Relaxed structures from a DFT study of pyridine adsorbed on hydroxylated monoclinic ZrO2(-111), with 2.3 terminal OH, 2.3 bridging OH and 2.3 H2O per nm²

They can include metastable forms and reference structures, such as a clean host or a free molecule. Learned potentials proposed many of the starting structures, and made any amorphous part.

A slab (C5H29NO84Zr36), relaxed in r2SCAN+rVV10 with the first 54 atoms held:
155
Lattice="11.9703 0 0 -4.9808 11.1149 0 0 0 32" pbc="T T F"
H 5.86 0.413 5.001
H 0.212 4.119 5
H 6.529 7.819 5
H 2.756 1.686 5.136
H 9.077 5.382 5.142
H 3.428 9.094 5.138
O 3.111 2.58 5.241
H 2.304 3.185 5.204
O -2.541 6.278 5.242
H 8.622 6.88 5.203
O 3.781 9.988 5.242
H 2.974 10.592 5.203
O 6.649 0.411 5.551
O 0.999 4.117 5.552
O 7.317 7.815 5.551
H 7.423 2.475 5.791
H 1.771 6.178 5.792
H -3.879 9.885 5.791
O 7.936 3.178 6.227
O 2.284 6.881 6.227
O -3.366 10.587 6.227
O 10.723 0.509 6.805
O 5.073 4.215 6.805
O -0.578 7.92 6.805
O 4.259 0.51 6.94
O -1.391 4.214 6.941
O 4.928 7.92 6.941
Zr 9.599 2.321 7.351
Zr 3.822 2.596 7.441
Zr 3.949 6.026 7.35
Zr -1.828 6.301 7.441
Zr -1.702 9.731 7.35
Zr 4.492 10.006 7.441
O 8.315 0.715 7.514
O 2.665 4.42 7.515
O -2.986 8.125 7.513
Zr 6.312 0.16 7.612
O 1.773 2 7.566
Zr 0.662 3.865 7.612
O 8.094 5.705 7.568
Zr 6.982 7.569 7.612
O 2.442 9.41 7.565
Zr 0.514 0.441 7.912
Zr 6.833 4.146 7.912
Zr 1.183 7.851 7.912
O 5.869 2.146 8.228
O 0.219 5.851 8.228
O 6.539 9.556 8.228
O -0.573 2.288 8.497
O 5.747 5.994 8.497
O 0.096 9.698 8.497
O 8.567 3.174 8.825
O 2.917 6.88 8.825
O -2.733 10.584 8.825
O 3.771 2.886 9.494
O -1.881 6.587 9.491
O 4.437 10.295 9.495
O 6.673 0.197 9.881
O 1.021 3.903 9.886
O 7.341 7.608 9.876
O 6.54 4.034 10.046
O 0.889 7.741 10.044
O 0.221 0.337 10.051
Zr 5.518 2.042 10.4
Zr -0.131 5.744 10.397
Zr 6.186 9.452 10.397
O 4.252 0.457 10.671
Zr -0.261 2.347 10.698
O -1.398 4.16 10.678
Zr 6.062 6.043 10.651
O 4.921 7.866 10.671
Zr 0.411 9.751 10.659
O 9.731 1.73 10.832
O 4.082 5.438 10.827
Zr 2.937 7.258 10.842
O -1.569 9.147 10.826
Zr -2.715 10.972 10.842
Zr 8.597 3.549 10.85
Zr 8.467 0.144 11.077
Zr 2.819 3.851 11.076
Zr -2.831 7.563 11.063
O 1.79 1.861 11.45
O 8.11 5.557 11.439
O 2.454 9.261 11.447
O 7.315 1.997 11.617
O 1.658 5.704 11.615
O -3.995 9.415 11.606
O 4.578 3.008 11.982
O -1.071 6.725 11.972
O 5.244 10.424 11.984
O -0.273 2.647 12.733
O 6.056 6.358 12.682
O 0.405 10.077 12.693
O 8.922 3.611 13.034
O 3.255 7.31 13.003
O -2.408 11.007 13.001
O 8.097 0.013 13.227
O 2.473 3.747 13.228
O -3.189 7.459 13.203
Zr 1.482 1.748 13.595
Zr 7.813 5.447 13.569
Zr 2.169 9.156 13.591
O 5.667 1.454 13.941
Zr 7.681 2.007 13.857
Zr 2.013 5.717 13.864
O 6.326 8.843 13.899
Zr -3.642 9.421 13.852
O 0.25 0.156 14.043
Zr 4.517 3.287 14.025
O 6.573 3.879 13.956
O -0.001 5.173 13.959
Zr -1.137 7.021 14.003
O 0.918 7.592 13.96
Zr 5.196 10.709 14.02
Zr 5.042 7.263 14.142
Zr -0.611 10.987 14.154
Zr -1.286 3.602 14.28
O 9.714 1.612 14.496
O 4.061 5.375 14.561
O -1.6 9.088 14.566
O 3.274 1.682 14.681
O -2.4 5.456 14.656
O 3.924 9.081 14.727
O 0.516 2.76 15.227
O 6.723 6.436 15.27
O 1.064 10.145 15.276
H 7.239 7.182 15.64
H 0.997 3.474 15.682
H 1.572 10.876 15.675
O 7.324 1.712 15.923
O 1.665 5.436 15.931
O -4.011 9.004 15.913
O 5.234 3.299 16.249
H 6.03 2.682 16.271
H 5.613 4.187 16.308
H 0.353 6.391 16.276
O -0.451 6.997 16.252
H -0.088 7.89 16.333
H 6.661 9.877 16.265
O 5.784 10.387 16.286
H -3.213 9.034 16.448
H 8.116 1.726 16.47
H 2.468 5.427 16.46
H 5.116 9.747 16.561
H 10.989 1.638 16.731
N 10.153 3.523 16.668
H 9.285 5.38 16.788
C 10.456 2.38 17.307
C 9.499 4.478 17.344
C 10.095 2.148 18.623
C 9.111 4.321 18.667
H 10.355 1.203 19.083
H 8.583 5.123 19.164
C 9.407 3.134 19.318
H 9.108 2.979 20.348

A slab (C5H29NO84Zr36), relaxed in r2SCAN+rVV10 with the first 54 atoms held:
155
Lattice="11.9703 0 0 -4.9808 11.1149 0 0 0 32" pbc="T T F"
H 5.86 0.413 5.001
H 0.212 4.119 5
H 6.529 7.819 5
H 2.756 1.686 5.136
H 9.077 5.382 5.142
H 3.428 9.094 5.138
O 3.111 2.58 5.241
H 2.304 3.185 5.204
O -2.541 6.278 5.242
H 8.622 6.88 5.203
O 3.781 9.988 5.242
H 2.974 10.592 5.203
O 6.649 0.411 5.551
O 0.999 4.117 5.552
O 7.317 7.815 5.551
H 7.423 2.475 5.791
H 1.771 6.178 5.792
H -3.879 9.885 5.791
O 7.936 3.178 6.227
O 2.284 6.881 6.227
O -3.366 10.587 6.227
O 10.723 0.509 6.805
O 5.073 4.215 6.805
O -0.578 7.92 6.805
O 4.259 0.51 6.94
O -1.391 4.214 6.941
O 4.928 7.92 6.941
Zr 9.599 2.321 7.351
Zr 3.822 2.596 7.441
Zr 3.949 6.026 7.35
Zr -1.828 6.301 7.441
Zr -1.702 9.731 7.35
Zr 4.492 10.006 7.441
O 8.315 0.715 7.514
O 2.665 4.42 7.515
O -2.986 8.125 7.513
Zr 6.312 0.16 7.612
O 1.773 2 7.566
Zr 0.662 3.865 7.612
O 8.094 5.705 7.568
Zr 6.982 7.569 7.612
O 2.442 9.41 7.565
Zr 0.514 0.441 7.912
Zr 6.833 4.146 7.912
Zr 1.183 7.851 7.912
O 5.869 2.146 8.228
O 0.219 5.851 8.228
O 6.539 9.556 8.228
O -0.573 2.288 8.497
O 5.747 5.994 8.497
O 0.096 9.698 8.497
O 8.567 3.174 8.825
O 2.917 6.88 8.825
O -2.733 10.584 8.825
O 3.768 2.889 9.494
O -1.878 6.595 9.494
O 4.439 10.293 9.491
O 6.673 0.198 9.876
O 1.024 3.902 9.88
O 7.341 7.608 9.885
O 0.221 0.332 10.045
O 0.89 7.74 10.047
O 6.54 4.043 10.051
Zr 5.517 2.044 10.398
Zr -0.131 5.748 10.4
Zr 6.189 9.448 10.397
O 4.25 0.457 10.663
Zr -0.257 2.342 10.658
O -1.398 4.163 10.664
Zr 6.058 6.054 10.699
O 4.92 7.866 10.675
Zr 0.411 9.751 10.652
O 9.733 1.737 10.826
Zr 8.587 3.562 10.841
O 4.082 5.436 10.835
O -1.567 9.143 10.83
Zr -2.712 10.963 10.844
Zr 2.946 7.253 10.85
Zr 8.472 0.155 11.063
Zr 2.819 3.85 11.077
Zr -2.83 7.558 11.075
O 1.787 1.852 11.447
O 8.11 5.568 11.446
O 2.459 9.261 11.438
O 7.307 2.006 11.605
O 1.664 5.702 11.617
O -3.993 9.406 11.615
O 4.572 3.009 11.983
O -1.074 6.71 11.984
O 5.251 10.428 11.973
O -0.259 2.675 12.69
O 6.05 6.367 12.735
O 0.407 10.083 12.683
O 8.907 3.601 12.995
O 3.275 7.308 13.036
O -2.394 11.007 13.001
O 8.113 0.053 13.2
O 2.453 3.729 13.231
O -3.175 7.452 13.229
Zr 1.5 1.742 13.588
Zr 7.81 5.453 13.582
Zr 2.162 9.158 13.561
O 5.66 1.446 13.925
Zr 7.666 2.015 13.85
O 0.021 5.165 13.949
Zr 2.034 5.714 13.864
Zr -3.635 9.42 13.864
O 0.252 0.178 13.961
Zr 4.512 3.285 14.025
O 6.578 3.871 14.002
Zr -1.131 6.994 14.026
O 0.924 7.589 13.954
O 6.321 8.872 13.965
Zr 5.184 10.724 14.006
Zr -1.275 3.578 14.155
Zr -0.608 10.975 14.157
Zr 5.032 7.303 14.285
O 4.074 5.321 14.538
O 9.708 1.678 14.56
O -1.585 9.082 14.566
O 3.919 9.159 14.644
O 3.259 1.672 14.692
O -2.376 5.387 14.684
O 6.835 6.453 15.244
O 0.398 2.727 15.272
O 1.087 10.144 15.27
H 7.328 7.194 15.647
H 1.591 10.901 15.636
H 0.913 3.443 15.688
O 7.305 1.601 15.907
O 1.681 5.438 15.93
O -3.985 9.098 15.927
H 11.232 0.462 16.34
H 5.997 2.54 16.264
O 5.203 3.162 16.265
H 0.389 6.404 16.28
O -0.413 7.014 16.254
H -0.044 7.908 16.302
H 6.661 10.072 16.278
O 5.871 10.691 16.251
H 8.109 1.594 16.436
H 5.595 4.038 16.366
H 2.481 5.417 16.464
H -3.179 9.097 16.454
H 3.05 8.795 16.572
N 4.482 7.325 16.73
H 5.906 5.901 17.103
C 3.475 8.055 17.236
C 5.063 6.424 17.538
C 3.002 7.888 18.528
C 4.651 6.195 18.839
H 2.181 8.502 18.875
C 3.59 6.934 19.344
H 5.157 5.449 19.436
H 3.235 6.773 20.355

A slab (C5H29NO84Zr36), relaxed in r2SCAN+rVV10 with the first 54 atoms held:
155
Lattice="11.9703 0 0 -4.9808 11.1149 0 0 0 32" pbc="T T F"
H 5.86 0.413 5.001
H 0.212 4.119 5
H 6.529 7.819 5
H 2.756 1.686 5.136
H 9.077 5.382 5.142
H 3.428 9.094 5.138
O 3.111 2.58 5.241
H 2.304 3.185 5.204
O -2.541 6.278 5.242
H 8.622 6.88 5.203
O 3.781 9.988 5.242
H 2.974 10.592 5.203
O 6.649 0.411 5.551
O 0.999 4.117 5.552
O 7.317 7.815 5.551
H 7.423 2.475 5.791
H 1.771 6.178 5.792
H -3.879 9.885 5.791
O 7.936 3.178 6.227
O 2.284 6.881 6.227
O -3.366 10.587 6.227
O 10.723 0.509 6.805
O 5.073 4.215 6.805
O -0.578 7.92 6.805
O 4.259 0.51 6.94
O -1.391 4.214 6.941
O 4.928 7.92 6.941
Zr 9.599 2.321 7.351
Zr 3.822 2.596 7.441
Zr 3.949 6.026 7.35
Zr -1.828 6.301 7.441
Zr -1.702 9.731 7.35
Zr 4.492 10.006 7.441
O 8.315 0.715 7.514
O 2.665 4.42 7.515
O -2.986 8.125 7.513
Zr 6.312 0.16 7.612
O 1.773 2 7.566
Zr 0.662 3.865 7.612
O 8.094 5.705 7.568
Zr 6.982 7.569 7.612
O 2.442 9.41 7.565
Zr 0.514 0.441 7.912
Zr 6.833 4.146 7.912
Zr 1.183 7.851 7.912
O 5.869 2.146 8.228
O 0.219 5.851 8.228
O 6.539 9.556 8.228
O -0.573 2.288 8.497
O 5.747 5.994 8.497
O 0.096 9.698 8.497
O 8.567 3.174 8.825
O 2.917 6.88 8.825
O -2.733 10.584 8.825
O 3.768 2.887 9.494
O -1.879 6.593 9.494
O 4.439 10.292 9.491
O 6.672 0.198 9.876
O 1.023 3.902 9.88
O 7.34 7.608 9.885
O 0.221 0.331 10.045
O 0.89 7.739 10.047
O 6.54 4.043 10.051
Zr 5.516 2.043 10.397
Zr -0.132 5.747 10.4
Zr 6.188 9.448 10.397
O 4.25 0.456 10.665
Zr -0.258 2.341 10.658
O -1.399 4.163 10.666
Zr 6.058 6.054 10.699
O 4.92 7.865 10.676
Zr 0.41 9.75 10.652
O 9.732 1.737 10.825
Zr 8.586 3.562 10.841
O 4.081 5.435 10.834
Zr 2.945 7.252 10.85
O -1.568 9.143 10.828
Zr -2.713 10.962 10.844
Zr 8.471 0.154 11.063
Zr 2.818 3.849 11.076
Zr -2.832 7.557 11.075
O 1.786 1.851 11.447
O 8.109 5.567 11.448
O 2.458 9.26 11.438
O 7.307 2.005 11.604
O 1.663 5.702 11.617
O -3.994 9.406 11.616
O 4.572 3.008 11.982
O -1.073 6.713 11.984
O 5.25 10.429 11.973
O -0.262 2.67 12.69
O 6.048 6.366 12.735
O 0.404 10.078 12.684
O 8.905 3.6 12.996
O 3.273 7.307 13.035
O -2.395 11.005 13.001
O 8.111 0.052 13.2
O 2.45 3.726 13.228
O -3.176 7.451 13.23
Zr 1.498 1.741 13.589
Zr 7.807 5.452 13.585
Zr 2.16 9.156 13.56
O 5.659 1.444 13.924
Zr 7.664 2.014 13.85
O 0.017 5.164 13.941
Zr 2.032 5.71 13.862
Zr -3.637 9.419 13.865
O 0.251 0.176 13.964
Zr 4.51 3.283 14.024
O 6.576 3.869 14.002
Zr -1.132 6.991 14.026
O 0.925 7.586 13.963
O 6.319 8.871 13.964
Zr 5.183 10.724 14.006
Zr -1.277 3.577 14.154
Zr -0.61 10.973 14.157
Zr 5.029 7.304 14.284
O 4.071 5.319 14.534
O 9.707 1.677 14.56
O -1.586 9.08 14.567
O 3.918 9.16 14.642
O 3.258 1.67 14.691
O -2.377 5.386 14.685
O 6.827 6.451 15.249
O 0.398 2.731 15.27
O 1.086 10.143 15.27
H 1.589 10.9 15.636
H 0.912 3.452 15.68
H 7.321 7.192 15.652
O 7.302 1.602 15.907
O 1.672 5.404 15.924
O -3.987 9.092 15.927
H 11.23 0.456 16.344
H 5.995 2.535 16.262
O 5.204 3.161 16.264
H 0.381 6.386 16.28
O -0.414 7.003 16.257
H -0.035 7.893 16.301
H 6.657 10.066 16.278
O 5.868 10.686 16.252
H 8.104 1.595 16.439
H 5.6 4.036 16.359
H 2.47 5.376 16.46
H 2.999 8.768 16.546
H -3.182 9.091 16.454
N 4.436 7.303 16.716
H 5.857 5.882 17.101
C 3.402 8.008 17.201
C 4.991 6.381 17.517
C 2.871 7.79 18.464
C 4.52 6.101 18.788
H 2.027 8.382 18.793
C 3.428 6.81 19.27
H 5.004 5.335 19.379
H 3.027 6.606 20.255

A slab (C5H29NO84Zr36), relaxed in r2SCAN+rVV10 with the first 54 atoms held:
155
Lattice="11.9703 0 0 -4.9808 11.1149 0 0 0 32" pbc="T T F"
H 5.86 0.413 5.001
H 0.212 4.119 5
H 6.529 7.819 5
H 2.756 1.686 5.136
H 9.077 5.382 5.142
H 3.428 9.094 5.138
O 3.111 2.58 5.241
H 2.304 3.185 5.204
O -2.541 6.278 5.242
H 8.622 6.88 5.203
O 3.781 9.988 5.242
H 2.974 10.592 5.203
O 6.649 0.411 5.551
O 0.999 4.117 5.552
O 7.317 7.815 5.551
H 7.423 2.475 5.791
H 1.771 6.178 5.792
H -3.879 9.885 5.791
O 7.936 3.178 6.227
O 2.284 6.881 6.227
O -3.366 10.587 6.227
O 10.723 0.509 6.805
O 5.073 4.215 6.805
O -0.578 7.92 6.805
O 4.259 0.51 6.94
O -1.391 4.214 6.941
O 4.928 7.92 6.941
Zr 9.599 2.321 7.351
Zr 3.822 2.596 7.441
Zr 3.949 6.026 7.35
Zr -1.828 6.301 7.441
Zr -1.702 9.731 7.35
Zr 4.492 10.006 7.441
O 8.315 0.715 7.514
O 2.665 4.42 7.515
O -2.986 8.125 7.513
Zr 6.312 0.16 7.612
O 1.773 2 7.566
Zr 0.662 3.865 7.612
O 8.094 5.705 7.568
Zr 6.982 7.569 7.612
O 2.442 9.41 7.565
Zr 0.514 0.441 7.912
Zr 6.833 4.146 7.912
Zr 1.183 7.851 7.912
O 5.869 2.146 8.228
O 0.219 5.851 8.228
O 6.539 9.556 8.228
O -0.573 2.288 8.497
O 5.747 5.994 8.497
O 0.096 9.698 8.497
O 8.567 3.174 8.825
O 2.917 6.88 8.825
O -2.733 10.584 8.825
O 3.773 2.894 9.492
O -1.878 6.603 9.493
O 4.441 10.305 9.495
O 6.675 0.199 9.877
O 1.024 3.902 9.878
O 7.344 7.609 9.88
O 0.221 0.334 10.047
O 6.54 4.037 10.048
O 0.891 7.747 10.049
Zr 5.519 2.04 10.398
Zr -0.136 5.749 10.4
Zr 6.187 9.454 10.403
O 4.248 0.457 10.653
Zr -0.256 2.344 10.659
O -1.401 4.162 10.657
Zr 6.065 6.049 10.659
O 4.918 7.869 10.657
Zr 0.413 9.758 10.666
O 9.735 1.736 10.837
Zr 8.588 3.554 10.846
O 4.087 5.439 10.841
Zr 2.938 7.264 10.842
O -1.561 9.146 10.848
Zr -2.711 10.964 10.849
Zr 8.471 0.151 11.079
Zr 2.82 3.853 11.071
Zr -2.832 7.562 11.079
O 1.788 1.856 11.446
O 8.112 5.562 11.444
O 2.455 9.272 11.448
O 7.308 1.995 11.614
O 1.659 5.704 11.605
O -3.987 9.411 11.612
O 4.567 2.988 11.986
O -1.086 6.704 11.984
O 5.238 10.422 11.984
O -0.25 2.69 12.691
O 6.073 6.402 12.683
O 0.426 10.135 12.701
O 8.919 3.605 13.002
O 3.262 7.316 12.995
O -2.383 11.027 13.018
O 8.118 0.047 13.247
O 2.465 3.752 13.225
O -3.19 7.447 13.237
Zr 1.503 1.753 13.586
Zr 7.825 5.457 13.582
Zr 2.172 9.16 13.586
Zr 7.678 2.027 13.873
O 6.564 3.896 13.893
Zr 2.02 5.729 13.852
O 0.916 7.594 13.921
O 6.326 8.875 13.923
Zr -3.626 9.428 13.886
O 0.255 0.187 13.96
O 5.675 1.472 14.019
Zr 4.519 3.312 14.02
O 0.016 5.169 13.953
Zr -1.139 7.005 14.029
Zr 5.188 10.708 14.034
Zr -1.268 3.578 14.164
Zr 5.049 7.29 14.151
Zr -0.602 10.99 14.19
O 4.067 5.385 14.54
O -1.57 9.074 14.523
O 9.727 1.674 14.559
O 3.263 1.716 14.693
O -2.388 5.387 14.694
O 3.93 9.095 14.692
O 0.416 2.738 15.276
O 6.713 6.426 15.27
O 1.075 10.095 15.278
H 0.927 3.464 15.68
H 7.227 7.139 15.696
H 1.583 10.769 15.755
O 1.683 5.44 15.918
O -4.008 9.12 15.91
O 7.373 1.901 15.957
O 5.284 3.446 16.231
H 5.61 4.358 16.244
O -0.416 6.996 16.232
H 6.691 10.023 16.242
O 5.882 10.645 16.24
H 6.114 2.868 16.26
H 0.396 6.4 16.257
H -0.076 7.897 16.331
H 11.229 0.415 16.374
H 2.484 5.441 16.45
H 8.191 1.916 16.462
H -3.286 9.146 16.573
H 2.265 0.335 16.791
H 4.203 1.796 17.293
C -1.862 11.06 17.34
C 4.202 0.767 17.623
N -1.935 9.779 17.712
C 5.27 0.226 18.33
C -0.91 9.274 18.4
H 6.14 0.833 18.553
H -0.996 8.232 18.686
C 0.222 10.014 18.727
H 1.031 9.55 19.276

A slab (H24O84Zr36), relaxed in r2SCAN+rVV10 with the first 54 atoms held:
144
Lattice="11.9703 0 0 -4.9808 11.1149 0 0 0 28" pbc="T T F"
H 5.86 0.413 5.001
H 0.212 4.119 5
H 6.529 7.819 5
H 2.756 1.686 5.136
H 9.077 5.382 5.142
H 3.428 9.094 5.138
O 3.111 2.58 5.241
H 2.304 3.185 5.204
O -2.541 6.278 5.242
H 8.622 6.88 5.203
O 3.781 9.988 5.242
H 2.974 10.592 5.203
O 6.649 0.411 5.551
O 0.999 4.117 5.552
O 7.317 7.815 5.551
H 7.423 2.475 5.791
H 1.771 6.178 5.792
H -3.879 9.885 5.791
O 7.936 3.178 6.227
O 2.284 6.881 6.227
O -3.366 10.587 6.227
O 10.723 0.509 6.805
O 5.073 4.215 6.805
O -0.578 7.92 6.805
O 4.259 0.51 6.94
O -1.391 4.214 6.941
O 4.928 7.92 6.941
Zr 3.949 6.026 7.35
Zr -1.702 9.731 7.35
Zr 9.599 2.321 7.351
Zr 3.822 2.596 7.441
Zr -1.828 6.301 7.441
Zr 4.492 10.006 7.441
O 8.315 0.715 7.514
O 2.665 4.42 7.515
O -2.986 8.125 7.513
Zr 6.312 0.16 7.612
O 1.773 2 7.566
Zr 0.662 3.865 7.612
O 8.094 5.705 7.568
Zr 6.982 7.569 7.612
O 2.442 9.41 7.565
Zr 0.514 0.441 7.912
Zr 6.833 4.146 7.912
Zr 1.183 7.851 7.912
O 5.869 2.146 8.228
O 0.219 5.851 8.228
O 6.539 9.556 8.228
O -0.573 2.288 8.497
O 5.747 5.994 8.497
O 0.096 9.698 8.497
O 8.567 3.174 8.825
O 2.917 6.88 8.825
O -2.733 10.584 8.825
O 3.769 2.887 9.495
O -1.88 6.595 9.493
O 4.439 10.297 9.497
O 6.672 0.197 9.88
O 1.024 3.901 9.88
O 7.342 7.608 9.879
O 0.222 0.333 10.048
O 6.54 4.036 10.047
O 0.89 7.743 10.047
Zr 5.516 2.041 10.401
Zr -0.134 5.747 10.401
Zr 6.185 9.452 10.404
O 4.249 0.457 10.67
Zr -0.256 2.342 10.662
O -1.399 4.161 10.667
Zr 6.064 6.045 10.657
O 4.92 7.867 10.672
Zr 0.413 9.752 10.661
O 9.734 1.734 10.831
Zr 8.59 3.554 10.846
O 4.083 5.438 10.832
Zr 2.937 7.26 10.844
O -1.567 9.146 10.835
Zr -2.713 10.967 10.848
Zr 8.471 0.147 11.081
Zr 2.82 3.85 11.079
Zr -2.83 7.558 11.076
O 8.11 5.561 11.445
O 1.784 1.855 11.458
O 2.455 9.266 11.451
O 7.31 1.994 11.613
O 1.66 5.702 11.611
O -3.991 9.408 11.614
O 4.573 3.008 11.985
O -1.079 6.716 11.982
O 5.245 10.426 11.991
O -0.264 2.668 12.696
O 6.063 6.368 12.687
O 0.411 10.092 12.693
O 8.907 3.608 13.001
O 3.256 7.313 13.003
O -2.409 11.012 13.01
O 8.113 0.032 13.238
O 2.463 3.743 13.235
O -3.186 7.444 13.234
Zr 1.49 1.749 13.609
Zr 7.821 5.446 13.589
Zr 2.168 9.159 13.594
O 5.658 1.461 13.945
Zr 7.668 2.016 13.861
O 0.006 5.176 13.932
Zr 2.015 5.725 13.862
O 6.325 8.86 13.907
Zr -3.638 9.422 13.866
O 0.243 0.173 14.022
Zr 4.512 3.295 14.031
O 6.57 3.883 13.959
Zr -1.14 7 14.03
O 0.916 7.596 13.954
Zr 5.195 10.721 14.04
Zr 5.048 7.273 14.145
Zr -1.271 3.573 14.171
Zr -0.61 10.983 14.16
O 9.709 1.673 14.537
O 4.064 5.375 14.553
O -1.591 9.084 14.558
O 3.262 1.686 14.69
O -2.388 5.386 14.695
O 3.924 9.09 14.718
O 0.426 2.777 15.248
O 6.719 6.44 15.267
O 1.069 10.148 15.274
H 0.932 3.496 15.672
H 7.24 7.16 15.674
H 1.575 10.878 15.679
O 7.319 1.686 15.919
O 1.659 5.421 15.918
O -4.004 9.057 15.917
O 5.219 3.272 16.248
O -0.442 6.995 16.247
H 6.01 2.652 16.276
H 0.355 6.384 16.281
H -0.077 7.885 16.349
H 6.665 9.949 16.274
O 5.783 10.444 16.269
H 5.597 4.156 16.356
H 8.116 1.695 16.459
H 2.448 5.394 16.468
H -3.221 9.074 16.476
H 5.141 9.832 16.646
